Computed values

With r2SCAN meta-GGA, we obtain for Hf4Zn3Ga (Pmmm) a reflectance (450 nm) of 51 %, a reflectance (550 nm) of 51 %, a reflectance (633 nm) of 53 % and a reflectance (650 nm) of 53 %.